DFT results

monoclinic rubidium tantalate, oxygen interstitial (O(i)) by r2SCAN with HSE06 band edges => number of unpaired electrons per defect of charge +2 0.00, number of unpaired electrons per defect of charge +1 1, number of unpaired electrons per defect of charge 0 0.00, number of unpaired electrons per defect of charge -2 0.00
GaSb (gallium antimonide), W(i) migration, q=0 by r2SCAN (remark: At the highest saddle the closed shell isn't the lowest electronic state; If the spin changes on the way, to 2 unpaired electrons, the barrier in r2SCAN in the smaller cell could be as low as 1.24 eV; In r2SCAN, in the smaller cell, this record's own spin lies at only 1.50 eV at the highest saddle of the path with 2 unpaired electrons; If the spin changes on the way, to 4 unpaired electrons, the barrier in HSE06 could be as low as 1.10 eV) => Em (3D) 1.81 eV
HfO2 (space group Pca21), F on O's site next to interstitial H by HSE06 => magnetic moment (q = +2) 0 μB, magnetic moment (q = 0) 0 μB, magnetic moment (q = -2) 0 μB
Ca3Si8P14(100) surface (space group P2_1/c, no. 14), P termination above P, P and 2 Si, from the bulk band edges by HSE06 => electron affinity χ 3.97 eV
Mg3BiN (space group Pm-3m, no. 221), substitutional cobalt impurity at the magnesium site (Co(Mg)) by HSE06 => acceptor level (0/-) above Ev 0.90 eV, acceptor level (0/-) below Ec 0.36 eV
CaAl2Si2-type BaMg2As2 (space group P-3m1), interstitial H by r2SCAN+rVV10 with HSE06 band edges => transition level (+/-) above Ev 0.73 eV, transition level (+/-) below Ec 0.94 eV
chalcopyrite ZnSiSb2, substitutional oxygen impurity at the antimony site (O(Sb)) by r2SCAN+rVV10 with HSE06 band edges (remark: further charges may be stable) => no-phonon line energy for hole trapping by the defect in charge state 0 0.63 eV, reorganization energy for hole capture by the q = 0 defect 0.31 eV, ⟨ħω⟩ (h⁺ capture, initial q = 0) 24 meV, lower bound on the Huang–Rhys factor S for hole capture in charge state 0 12.8, classical activation barrier to radiationless hole capture at a centre of charge 0 0.08 eV, vertical emission energy for radiative hole capture by the 0 state 0.32 eV
ErCuSn(20-21) surface (space group P6_3/mmc, no. 194), Sn termination above Cu by r2SCAN => electron work function 4.42 eV
PuRu3B2(11-20) surface (space group P6/mmm, no. 191), half a layer of Ru termination above PuRuB2 by r2SCAN => mean in-plane tensile surface stress -0.2 N/m
CaSn0.5Ru0.5O3 (space group Pnma), random alloy by r2SCAN => mean nearest-neighbour Sn–O distance 2.05 Å, mean nearest-neighbour Ru–O distance 2.01 Å
Ag2CdSnSeS3 (space group Cm), (11-2) surface, ending in Ag over S, from the bulk band edges by HSE06 => ionisation energy 6.16 eV
Sr3AlAs3 (space group Cmce, no. 64), vacant strontium site (Vac(Sr)), Wyckoff position 8f (0, 0.17, 0.15), at the chemical potential limit most favorable to the defect by r2SCAN+rVV10 with HSE06 band edges (remark: further charges may be stable) => formation energy in the +2 charge state with the Fermi level at the valence band maximum 3.06 eV, formation energy in the -1 charge state with the Fermi level at the valence band maximum 2.76 eV, formation energy in the -2 charge state with the Fermi level at the valence band maximum 3.36 eV
Zr2SeS3 (space group Pmn21) by r2SCAN+rVV10 => relaxation strain of the exfoliated layer 0.0 %, basal spacing of the crystal 6.04 Å, minimum interatomic separation between neighbouring layers 3.68 Å
AgCuAl2S4 (space group I-42m), Cu vacancy by HSE06 => acceptor level (0/-) above Ev 0.25 eV, acceptor level (0/-) below Ec 2.33 eV
Cs (cesium) (space group Fm-3m, no. 225), (110) surface plane, Cs termination above Cs by r2SCAN => electron work function 1.91 eV [observed: Cs (bcc, Im-3m): work function 2.18 eV (single crystal, (110) face)]
rhombohedral LAO (space group R-3c, no. 167), vacant oxygen site neighboring a substitutional nitrogen impurity at the oxygen site (Vac(O)–N(O)) by PBE0 => E_bind (N(O)⁺ + Vac(O)²⁺ ⇌ (N(O)–Vac(O))³⁺, energy released on pairing) 0.35 eV, E_bind (N(O)⁰ + Vac(O)²⁺ ⇌ (N(O)–Vac(O))²⁺, energy released on pairing) 0.39 eV, E_bind (N(O)⁻ + Vac(O)²⁺ ⇌ (N(O)–Vac(O))⁺, energy released on pairing) 0.58 eV, E_bind (N(O)⁻ + Vac(O)⁺ ⇌ (N(O)–Vac(O))⁰, energy released on pairing) 0.36 eV, E_bind (N(O)⁻ + Vac(O)⁰ ⇌ (N(O)–Vac(O))⁻, energy released on pairing) 0.17 eV
K3La(AsO4)2(10-1) surface (space group P2_1, no. 4), O termination above KO2, from the bulk band edges by HSE06 => ionisation energy 6.95 eV
MgRhTeO6(10-12) surface (space group P-31c, no. 163), 2 O termination above 2 O and RhTe by r2SCAN => μ_loc (topmost Rh atoms) 0.63 μB
Pd7Se2(001) surface (space group P2_1/c, no. 14), half a layer of Pd termination above Pd and Se and, on the other side, half a layer of Pd termination above Pd by r2SCAN => mean surface excess energy per unit area 1.07 J m⁻², mean tensile surface stress τ (in-plane average) 2.4 N/m
BaNb4O6(001) surface (space group P4/mmm, no. 123), BaO termination above 2 O and, on the other side, 2 O termination above Nb by r2SCAN => mean surface excess energy per unit area 1.13 J m⁻², mean tensile surface stress τ (in-plane average) 2.2 N/m
Zr2Al4C5 (space group R-3m, no. 166), neutral vacant carbon site (Vac(C)), Wyckoff 6c, x = 0, y = 0, z = 0.14, carbon-rich by r2SCAN => ΔEf 0.09 eV
Mo(S0.743Se0.257)2 (space group R3m, no. 160), statistically disordered mixed crystal by r2SCAN+rVV10 => mean nearest-neighbour Mo–S distance 2.40 Å, mean nearest-neighbour Mo–Se distance 2.52 Å
hollandite-type KV4O8(110) surface, half a layer of K termination above O by r2SCAN => electron work function 3.30 eV
Zr2Cr4Si5 (space group Ibam, no. 72), neutral vacant silicon site (Vac(Si)), under Si-rich conditions, 8j site with fractional coordinates 0.07, 0.56, 0 by r2SCAN => formation energy before relaxation 2.20 eV, net magnetic moment change Δμ 0.5 μB
V5Se4 (space group C2/m), dilute Rh solute by r2SCAN (remark: it replaces Se) => ΔH_sol at saturation 2.74 eV, ΔV -6.1 Å³ per solute atom, impurity magnetic moment 0.4 μB
brownmillerite Ca2MnGaO5(110) surface (space group Ima2, no. 46), half a layer of Mn termination above CaO by r2SCAN => electron work function 3.29 eV
fergusonite lutetium niobate (space group C2/c, no. 15), niobium interstitial (Nb(i)) by DD-RSH-CAM => double donor level (2+/+) above Ev 3.65 eV, double donor level (2+/+) below Ec 2.64 eV, donor level (+/0) above Ev 4.58 eV, donor level (+/0) below Ec 1.72 eV, acceptor level (0/-) above Ev 4.97 eV, acceptor level (0/-) below Ec 1.32 eV
La3GaO6 (space group Cmc2_1, no. 36), vacant lanthanum site (Vac(La)), 8b site (0.19, 0.39, 0.04) by r2SCAN with HSE06 band edges => acceptor level (0/-) above Ev 1.57 eV, acceptor level (0/-) below Ec 3.91 eV, transition level (-/3-) above Ev 1.71 eV, transition level (-/3-) below Ec 3.77 eV
orthorhombic aluminum molybdate, substitutional chlorine impurity at the oxygen site (Cl(O)), position 8d, fractional coordinates 0.17, 0.14, 0.19, growth limit with the lowest E_form for this defect by r2SCAN with HSE06 band edges => E_form (EF at midgap) 1.18 eV
ZrSeS2 (space group P21/m), (102) surface, ending in half a plane of S over half a plane of S, Zr, half a plane of S, Se, Se, half a plane of S and Zr, from the bulk band edges by HSE06 => ionisation energy 5.61 eV
NbRuP(001) surface (space group Pnma, no. 62), Ru termination above P by r2SCAN => mean in-plane tensile surface stress 3.3 N/m
Cd2OSe (space group I-42d), Cd vacancy by HSE06 (remark: further charges may be stable) => transition level (4+/2+) above Ev 0.29 eV, transition level (4+/2+) below Ec 0.55 eV, double donor level (2+/+) above Ev 0.80 eV, double donor level (2+/+) below Ec 0.03 eV, donor level (+/0) above Ev 0.84 eV, donor level (+/0) below Ec 0.00 eV